[DFT (LDA)] ScAuGa (P-62m), Zn substituting for Ga, 16.7% Zn (remark: doubtful): electronic DOS in a window of about ±0.4 eV centered on the Fermi energy = 0.395 states/eV per atom
[DFT-PBEsol] Hf8Ga2C3N3 (No. 164), V_Hf (q = 0) (next to 3 N), 48 atoms per supercell: electronic DOS in a window of about ±0.4 eV centered on the Fermi energy = 0.260 states/eV per atom
[DFT-r2SCAN] LaAu4ZnAl2 (No. 166): electronic DOS in a window of about ±0.4 eV centered on the Fermi energy = 0.378 states/eV per atom
[DFT-PBEsol] ScGaAl (No. 187), Ge_Ga, 1 out of 12: electronic DOS in a window of about ±0.4 eV centered on the Fermi energy = 0.364 states/eV per atom
[DFT-HSE06] BaRhIrSn2 (No. 129), Ir_Rh (q = 0), 30 atoms per supercell: electronic DOS in a window of about ±0.4 eV centered on the Fermi energy = 0.519 states/eV per atom
[DFT-r2SCAN] Y8SiTe3Se3 (R-3m), S substituting for Se, 1 in 6: electronic DOS in a window of about ±0.4 eV centered on the Fermi energy = 0.424 states/eV per atom
[DFT-HSE06] SnCo3Ge2 (No. 191), Zn_Sn, 1 out of 6: electronic DOS in a window of about ±0.4 eV centered on the Fermi energy = 0.242 states/eV per atom
[DFT (LDA)] CaIrO3 (No. 182), vanadium replacing iridium, 1 out of 6: electronic DOS in a window of about ±0.4 eV centered on the Fermi energy = 0.402 states/eV per atom
[DFT-HSE06] CaLaCo4P4 (No. 123), B_i (q = 0), 40 atoms per supercell: electronic DOS in a window of about ±0.4 eV centered on the Fermi energy = 0.339 states/eV per atom, spin polarization around the Fermi energy = -1.17 %, net spin magnetization integrated over the cell = 15.03 μB, maximum site-projected spin moment = 1.083 μB
[PBEsol+U] Ca2RuZn3 (No. 166), La_Ca, 1 out of 8: electronic DOS in a window of about ±0.4 eV centered on the Fermi energy = 0.540 states/eV per atom
[r2SCAN+rVV10] PtAu2Zn (P4mm): electronic DOS in a window of about ±0.4 eV centered on the Fermi energy = 0.286 states/eV per atom
[DFT-r2SCAN] NbRu2Ni (No. 123): electronic DOS in a window of about ±0.4 eV centered on the Fermi energy = 0.780 states/eV per atom